According to DFT-r2SCAN, ZrMn2Pt9 (space group P4/mmm) has a Drude plasma frequency of 4.12 eV, a root mean square (RMS) electron velocity on the Fermi surface of 3.71 ×10⁵ m/s, a ρ0 × λ of 12.3 ×10⁻¹⁶ Ω m², a smallest intraband plasma frequency of 3.60 eV, a largest principal value of ωp of 4.35 eV and a resistivity × MFP along the best axis of 11.1 ×10⁻¹⁶ Ω m².
At the DFT-r2SCAN level, Ti12SnSb3 (space group Pmmm) shows a Drude plasma frequency of 2.58 eV, a root mean square (RMS) electron velocity on the Fermi surface of 2.26 ×10⁵ m/s, a ρ0 × λ of 19.8 ×10⁻¹⁶ Ω m², a smallest intraband plasma frequency of 2.56 eV, a largest principal value of ωp of 2.63 eV and a resistivity × MFP along the best axis of 18.8 ×10⁻¹⁶ Ω m².
At the DFT-r2SCAN level, UCo2Ge2 (space group I4/mmm) shows a Drude plasma frequency of 3.97 eV, a root mean square (RMS) electron velocity on the Fermi surface of 4.58 ×10⁵ m/s, a ρ0 × λ of 17.1 ×10⁻¹⁶ Ω m², a smallest intraband plasma frequency of 3.69 eV, a largest principal value of ωp of 4.49 eV and a resistivity × MFP along the best axis of 15.1 ×10⁻¹⁶ Ω m².
According to DFT-r2SCAN, Ba2SrCaCu (space group P4/mmm) has a Drude plasma frequency of 2.35 eV, a root mean square (RMS) electron velocity on the Fermi surface of 3.62 ×10⁵ m/s, a ρ0 × λ of 35.4 ×10⁻¹⁶ Ω m², a smallest intraband plasma frequency of 2.25 eV, a largest principal value of ωp of 2.40 eV and a resistivity × MFP along the best axis of 34.5 ×10⁻¹⁶ Ω m².
At the DFT-r2SCAN level, MgAu8Zn2 (space group C2/m) shows a Drude plasma frequency of 6.56 eV, a root mean square (RMS) electron velocity on the Fermi surface of 10.9 ×10⁵ m/s, a ρ0 × λ of 13.1 ×10⁻¹⁶ Ω m², a smallest intraband plasma frequency of 6.14 eV, a largest principal value of ωp of 7.02 eV and a resistivity × MFP along the best axis of 11.8 ×10⁻¹⁶ Ω m².
At the DFT-r2SCAN level, HfPd4Pt4 (space group I4/mmm) shows a Drude plasma frequency of 5.16 eV, a root mean square (RMS) electron velocity on the Fermi surface of 3.70 ×10⁵ m/s, a ρ0 × λ of 8.43 ×10⁻¹⁶ Ω m², a smallest intraband plasma frequency of 4.81 eV, a largest principal value of ωp of 5.32 eV and a resistivity × MFP along the best axis of 8.26 ×10⁻¹⁶ Ω m².
At the DFT-r2SCAN level, PdPt5B3 (space group C2/m) shows a Drude plasma frequency of 4.93 eV, a root mean square (RMS) electron velocity on the Fermi surface of 6.47 ×10⁵ m/s, a ρ0 × λ of 13.7 ×10⁻¹⁶ Ω m², a smallest intraband plasma frequency of 3.17 eV, a largest principal value of ωp of 5.65 eV and a resistivity × MFP along the best axis of 10.8 ×10⁻¹⁶ Ω m².
At the DFT-r2SCAN level, Ca2PtIn (space group Amm2) shows a Drude plasma frequency of 4.22 eV, a root mean square (RMS) electron velocity on the Fermi surface of 5.97 ×10⁵ m/s, a ρ0 × λ of 17.4 ×10⁻¹⁶ Ω m², a smallest intraband plasma frequency of 3.01 eV, a largest principal value of ωp of 5.22 eV and a resistivity × MFP along the best axis of 12.0 ×10⁻¹⁶ Ω m².
At the r2SCAN+rVV10 level, LiTeI4 (space group Cccm) shows a Drude plasma frequency of 4.13 eV, a root mean square (RMS) electron velocity on the Fermi surface of 12.5 ×10⁵ m/s, a ρ0 × λ of 36.2 ×10⁻¹⁶ Ω m², a smallest intraband plasma frequency of 0.29 eV, a largest principal value of ωp of 5.08 eV and a resistivity × MFP along the best axis of 24.0 ×10⁻¹⁶ Ω m².
At the DFT-r2SCAN level, W4Mo5 (space group I4/mmm) shows a Drude plasma frequency of 7.48 eV, a root mean square (RMS) electron velocity on the Fermi surface of 8.55 ×10⁵ m/s, a ρ0 × λ of 7.99 ×10⁻¹⁶ Ω m², a smallest intraband plasma frequency of 7.39 eV, a largest principal value of ωp of 7.66 eV and a resistivity × MFP along the best axis of 7.69 ×10⁻¹⁶ Ω m².
At the DFT-r2SCAN level, La2AgZn (space group Pmm2) shows a Drude plasma frequency of 3.56 eV, a root mean square (RMS) electron velocity on the Fermi surface of 4.44 ×10⁵ m/s, a ρ0 × λ of 18.2 ×10⁻¹⁶ Ω m², a smallest intraband plasma frequency of 3.36 eV, a largest principal value of ωp of 3.69 eV and a resistivity × MFP along the best axis of 16.1 ×10⁻¹⁶ Ω m².
According to DFT-r2SCAN, Y5Ir2Au (space group I4/mcm) has a Drude plasma frequency of 2.07 eV, a root mean square (RMS) electron velocity on the Fermi surface of 2.59 ×10⁵ m/s, a ρ0 × λ of 31.9 ×10⁻¹⁶ Ω m², a smallest intraband plasma frequency of 1.87 eV, a largest principal value of ωp of 2.17 eV and a resistivity × MFP along the best axis of 29.6 ×10⁻¹⁶ Ω m².
According to DFT-r2SCAN, Ni8As2P (space group Immm) has a Drude plasma frequency of 2.81 eV, a root mean square (RMS) electron velocity on the Fermi surface of 2.36 ×10⁵ m/s, a ρ0 × λ of 16.6 ×10⁻¹⁶ Ω m², a smallest intraband plasma frequency of 2.30 eV, a largest principal value of ωp of 3.08 eV and a resistivity × MFP along the best axis of 14.4 ×10⁻¹⁶ Ω m².
According to DFT-r2SCAN, Mg3HfZr3 (space group P63/m) has a Drude plasma frequency of 1.97 eV, a root mean square (RMS) electron velocity on the Fermi surface of 2.09 ×10⁵ m/s, a ρ0 × λ of 30.0 ×10⁻¹⁶ Ω m², a smallest intraband plasma frequency of 1.68 eV, a largest principal value of ωp of 2.45 eV and a resistivity × MFP along the best axis of 18.6 ×10⁻¹⁶ Ω m².
At the DFT-r2SCAN level, La6AgGa5 (space group Immm) shows a Drude plasma frequency of 2.17 eV, a root mean square (RMS) electron velocity on the Fermi surface of 2.37 ×10⁵ m/s, a ρ0 × λ of 28.4 ×10⁻¹⁶ Ω m², a smallest intraband plasma frequency of 1.98 eV, a largest principal value of ωp of 2.32 eV and a resistivity × MFP along the best axis of 25.0 ×10⁻¹⁶ Ω m².
According to DFT-r2SCAN, YMnPd6 (space group P4/mmm) has a Drude plasma frequency of 3.76 eV, a root mean square (RMS) electron velocity on the Fermi surface of 3.41 ×10⁵ m/s, a ρ0 × λ of 15.0 ×10⁻¹⁶ Ω m², a smallest intraband plasma frequency of 3.04 eV, a largest principal value of ωp of 4.07 eV and a resistivity × MFP along the best axis of 13.6 ×10⁻¹⁶ Ω m².
At the DFT-r2SCAN level, Zr6CrSi2 (space group P-62m) shows a Drude plasma frequency of 1.98 eV, a root mean square (RMS) electron velocity on the Fermi surface of 1.95 ×10⁵ m/s, a ρ0 × λ of 26.3 ×10⁻¹⁶ Ω m², a smallest intraband plasma frequency of 1.81 eV, a largest principal value of ωp of 2.28 eV and a resistivity × MFP along the best axis of 20.2 ×10⁻¹⁶ Ω m².
According to r2SCAN+U+rVV10, Rb3CrCl7 (space group P4/mbm) has a Drude plasma frequency of 0.73 eV, a root mean square (RMS) electron velocity on the Fermi surface of 0.86 ×10⁵ m/s, a ρ0 × λ of 91.6 ×10⁻¹⁶ Ω m², a smallest intraband plasma frequency of 0.66 eV, a largest principal value of ωp of 0.85 eV and a resistivity × MFP along the best axis of 69.6 ×10⁻¹⁶ Ω m².
According to DFT-r2SCAN, Zr4Ru7As6 (space group Im-3m) has a Drude plasma frequency of 1.94 eV, a root mean square (RMS) electron velocity on the Fermi surface of 2.08 ×10⁵ m/s and a ρ0 × λ of 34.2 ×10⁻¹⁶ Ω m².
At the DFT-r2SCAN level, Ba2ScIrO6 (space group Fm-3m) shows a Drude plasma frequency of 1.98 eV, a root mean square (RMS) electron velocity on the Fermi surface of 2.61 ×10⁵ m/s, a ρ0 × λ of 35.5 ×10⁻¹⁶ Ω m² and a spin polarization of the current of -100 %.
At the DFT-r2SCAN level, SrRuAs2 (space group P4/nmm) shows a Drude plasma frequency of 5.37 eV, a root mean square (RMS) electron velocity on the Fermi surface of 7.96 ×10⁵ m/s, a ρ0 × λ of 17.5 ×10⁻¹⁶ Ω m², a smallest intraband plasma frequency of 0.50 eV, a largest principal value of ωp of 6.57 eV and a resistivity × MFP along the best axis of 11.8 ×10⁻¹⁶ Ω m².
At the DFT-r2SCAN level, V6CoGa (space group Pm-3) shows a Drude plasma frequency of 3.07 eV, a root mean square (RMS) electron velocity on the Fermi surface of 1.94 ×10⁵ m/s and a ρ0 × λ of 11.4 ×10⁻¹⁶ Ω m².
According to DFT-r2SCAN, CaRhPd (space group Imma) has a Drude plasma frequency of 4.34 eV, a root mean square (RMS) electron velocity on the Fermi surface of 4.75 ×10⁵ m/s, a ρ0 × λ of 14.0 ×10⁻¹⁶ Ω m², a smallest intraband plasma frequency of 3.71 eV, a largest principal value of ωp of 5.22 eV and a resistivity × MFP along the best axis of 10.5 ×10⁻¹⁶ Ω m².
At the DFT-r2SCAN level, Sc6Pd5Ge (space group P2/m) shows a Drude plasma frequency of 4.00 eV, a root mean square (RMS) electron velocity on the Fermi surface of 4.39 ×10⁵ m/s, a ρ0 × λ of 14.7 ×10⁻¹⁶ Ω m², a smallest intraband plasma frequency of 3.70 eV, a largest principal value of ωp of 4.27 eV and a resistivity × MFP along the best axis of 13.1 ×10⁻¹⁶ Ω m².